{"compound": "underdense amorphous InGaZnO4 of density 5.53 g/cm³", "system": "In atom (bonded to 4 O; to 5 O without the defect; 2.58 Å from the defect) at an O vacancy (charge 0; the missing O was bonded to 2 In and 1 Ga; nearest metals Ga at 1.2 Å, In at 1.8 Å, In at 2.6 Å, Ga at 3.3 Å and Zn at 3.6 Å)", "method": "LAK on r²SCAN geometries", "remark": "such values missed their lab check, which had only other elements; a learned potential made the glass; the sign means little, as η is near 1", "¹¹⁵In nuclear quadrupole coupling constant (C_Q) [MHz]": -151}
{"compound": "amorphous In-Ga-Zn-O (In:Ga:Zn = 3:1:2)", "system": "In atom (bonded to 5 O and 1 H; to 5 O without the defect; 1.90 Å from the defect) at an O vacancy holding two H (charge 0; as two H on metals; the missing O was bonded to 1 In, 1 Ga and 2 Zn; nearest metals Zn at 1.9 Å, Ga at 1.9 Å, Zn at 2.2 Å, In at 2.8 Å and Ga at 3.4 Å)", "method": "r²SCAN", "remark": "such values missed their lab check, which had only other elements; a learned potential made the glass; the sign means little, as η is near 1", "¹¹⁵In nuclear quadrupole coupling constant (C_Q) [MHz]": 179, "η (EFG)": 0.97}
{"compound": "indium gallium oxide (amorphous, 1 In per 1 Ga)", "system": "In atom (bonded to 5 O at 2.07 to 2.32 Å), defect-free, melt-quenched sample 1", "method": "r²SCAN", "remark": "such values missed their lab check, which had only other elements; a learned potential made the glass", "¹¹⁵In nuclear quadrupole coupling constant (C_Q) [MHz]": 357, "η (EFG)": 0.83}
{"compound": "amorphous In-Ga-Zn-O (In:Ga:Zn = 2:1:1)", "system": "In atom (bonded to 4 O and 1 H; to 6 O without the defect; 2.10 Å from the defect) at an O vacancy holding one H (charge +1; as H on metal; the missing O was bonded to 2 In and 1 Ga; nearest metals In at 2.1 Å, In at 2.4 Å, Zn at 2.6 Å, Ga at 2.7 Å and Zn at 3.1 Å)", "method": "r²SCAN", "remark": "such values missed their lab check, which had only other elements; a learned potential made the glass", "¹¹⁵In nuclear quadrupole coupling constant (C_Q) [MHz]": -202, "η (EFG)": 0.40}